Calculated properties

- BeNiF6 [P2_1/c]: r²SCAN+rVV10 bulk modulus K 33 GPa
- AgFe2F7 [P-1]: r²SCAN modulus of rigidity 27 GPa, Young's modulus of elasticity 71 GPa
- Tl4Cu11Sn3O18 (20-1) [C2/m]: r²SCAN+U+rVV10 (remark: may be polar) specific surface energy 0.81 J m⁻²
- SnO2 [P321]: r²SCAN computed band-gap energy 1.85 eV [experiment: SnO2 (P42/mnm): band gap = 3.6 eV (bulk)]
- LiPd2ScTe2 [P-4m2], (001) surface: r²SCAN+rVV10 (remark: may be polar) specific surface energy 1.03 J m⁻²
- ZrSiSe [P4/nmm]: r²SCAN formation enthalpy -1.20 eV/atom
- TlBa2InO5 (010) [Ima2]: r²SCAN (remark: may be polar) specific surface energy 1.25 J m⁻²
- Na4PtO5 [I4/m]: r²SCAN D_calc 5.09 g/cm3, formation energy ΔEcp relative to the most competing phases 98 meV per atom, atomization energy per atom 3.60 eV/atom, DOS(EF) 0.36 per eV per atom
- Ti7InB12Sb [P3m1]: r²SCAN Wulff-averaged surface energy 0.41 J m⁻², fractional area of the dominant set of symmetry-equivalent faces on the Wulff polyhedron 91 %, flatness of the equilibrium crystal shape 19.54, elongation of the Wulff shape 1, sphericity Ψ of the equilibrium particle shape 0.31
- La3AlSb5 [P6_3/mcm]: r²SCAN+rVV10 computed band-gap energy 0.00 eV
- ZnSi2N2 [P-3m1]: r²SCAN atomic volume 13.4 Å³/atom
- Ho3Ni6Ge2 [Im-3m]: r²SCAN bulk modulus K 128 GPa
- BiAsS4 (001) [P2_1]: r²SCAN+rVV10 ionisation energy 6.69 eV
- Fe3CoB4 (111) [Pmm2], slab: large: RPBE adsorption energy of atomic hydrogen at the GGA-RPBE level -0.25 eV, adsorption energy of atomic nitrogen at the GGA-RPBE level -0.16 eV, hydrogen adsorption energy minus nitrogen adsorption energy calculated with the RPBE functional -0.09 eV
- ZrSeS [P-31m]: r²SCAN+rVV10 (remark: with most of the surface rearranged) Wulff-averaged surface energy 0.30 J m⁻², fractional area of the dominant set of symmetry-equivalent faces on the Wulff polyhedron 73 %, flatness of the equilibrium crystal shape 5.06, elongation of the Wulff shape 1, formation energy of a 5 nm nanoparticle -1.559 eV/atom
- Zn7BeTeSe7 [P3m1]: r²SCAN D_calc 5.23 g/cm3, formation energy ΔEcp relative to the most competing phases 36 meV per atom